Computed values

Compound & Space group & Functional & Result \\
\hline
Mg$_{3}$(TeO$_{3}$)$_{2}$Br$_{2}$ & C2/m & r²SCAN+rVV10 & electron mass within layers 0.68 m_e; electron density of states mass 1.3 m_e; effective density of conduction states at 300 K 3.8e+19 per cm³; distance to the next conduction band 0.83 eV; hole mass 3.8 m_e; hole mass within layers 4.2 m_e \\
Zn(HSeO$_{3}$)$_{2}$·2H$_{2}$O & P2$_{1}$/c & r²SCAN+rVV10 & electron mass within layers 1.8 m_e; electron density of states mass 2.6 m_e; effective density of conduction states at 300 K 1.1e+20 per cm³; distance to the next conduction band 0.26 eV; hole mass 8.8 m_e; hole mass within layers 8.0 m_e \\
Cu$_{2}$P$_{8}$Se$_{3}$I$_{2}$ & Pbcm & r²SCAN+rVV10 & electron mass within layers 0.98 m_e; electron density of states mass 0.89 m_e; effective density of conduction states at 300 K 2.1e+19 per cm³; distance to the next conduction band 0.02 eV; hole mass 6.5 m_e; hole mass within layers 5.0 m_e \\
titanium(III) oxybromide & Pmmn & r²SCAN+U+rVV10 & electron mass within layers 1.4 m_e; electron density of states mass 5.0 m_e; effective density of conduction states at 300 K 2.8e+20 per cm³; distance to the next conduction band of its spin 0.32 eV; hole mass 3.7 m_e; hole mass within layers 2.8 m_e \\
NaAuI6 & P-1 & r²SCAN+rVV10 & electron mass within layers 1.9 m_e; electron density of states mass 3.2 m_e; effective density of conduction states at 300 K 1.4e+20 per cm³; distance to the next conduction band 0.68 eV; hole mass 1.1 m_e; hole mass within layers 1.3 m_e \\
platinum tin sulfide PtSnS$_{4}$ & P2/m & r²SCAN+rVV10 & electron mass within layers 0.57 m_e; electron density of states mass 1.5 m_e; effective density of conduction states at 300 K 4.5e+19 per cm³; distance to the next conduction band 0.65 eV; hole mass 0.95 m_e; hole mass within layers 2.6 m_e \\
C$_{6}$H$_{4}$Cl$_{2}$CuN$_{2}$S & P2$_{1}$/m & r²SCAN+rVV10 & electron mass within layers 47 m_e; electron density of states mass 16 m_e; effective density of conduction states at 300 K 1.6e+21 per cm³; distance to the next conduction band of its spin 0.60 eV; hole mass 2.8 m_e; hole mass within layers 1.9 m_e \\
CsH$_{2}$SI & Pmma & r²SCAN+rVV10 & electron mass within layers 0.53 m_e; electron density of states mass 0.52 m_e; effective density of conduction states at 300 K 9.5e+18 per cm³; distance to the next conduction band 0.48 eV; hole mass 1.5 m_e; hole mass within layers 2.4 m_e \\
MgAtBr & C2/m & r²SCAN+rVV10 & electron mass within layers 0.22 m_e; electron density of states mass 0.22 m_e; effective density of conduction states at 300 K 2.6e+18 per cm³; distance to the next conduction band 0.63 eV; hole mass 0.76 m_e; hole mass within layers 0.52 m_e \\
Ti$_{2}$I$_{3}$Cl & Pmn2$_{1}$ & r²SCAN+U+rVV10 & electron mass within layers 5.1 m_e; electron density of states mass 5.5 m_e; effective density of conduction states at 300 K 3.2e+20 per cm³; distance to the next conduction band of its spin 0.00 eV; hole mass 9.6 m_e; hole mass within layers 6.7 m_e \\
PdSeICl & P-1 & r²SCAN+rVV10 & electron mass within layers 0.70 m_e; electron density of states mass 1.2 m_e; effective density of conduction states at 300 K 3.3e+19 per cm³; distance to the next conduction band 0.08 eV; hole mass 0.99 m_e; hole mass within layers 0.99 m_e \\
VTc2O9 & Cmc21 & r²SCAN+rVV10 & electron mass within layers 1.6 m_e; electron density of states mass 3.0 m_e; effective density of conduction states at 300 K 1.3e+20 per cm³; distance to the next conduction band of its spin 0.01 eV; hole mass 19 m_e; hole mass within layers 13 m_e \\
LiNO2·H2O & P21/c & r²SCAN+rVV10 & electron mass within layers 6.3 m_e; electron density of states mass 8.9 m_e; effective density of conduction states at 300 K 6.6e+20 per cm³; distance to the next conduction band 0.00 eV; hole mass 7.9 m_e; hole mass within layers 5.8 m_e \\
C8H8O4Zn & P-1 & r²SCAN+rVV10 & electron mass within layers 1.3 m_e; electron density of states mass 1.7 m_e; effective density of conduction states at 300 K 5.5e+19 per cm³; distance to the next conduction band 0.39 eV; hole mass 8.1 m_e; hole mass within layers 5.5 m_e \\
Ga(NH$_{3}$)F$_{3}$ & Aem2 & r²SCAN+rVV10 & electron mass within layers 0.53 m_e; electron density of states mass 0.53 m_e; effective density of conduction states at 300 K 9.6e+18 per cm³; distance to the next conduction band 3.63 eV; hole mass 7.5 m_e; hole mass within layers 6.8 m_e \\
PbC12N4H10Br2 & P-1 & r²SCAN+rVV10 & electron mass within layers 2.6 m_e; electron density of states mass 3.6 m_e; effective density of conduction states at 300 K 1.7e+20 per cm³; distance to the next conduction band 1.02 eV; hole mass 3.0 m_e; hole mass within layers 2.9 m_e \\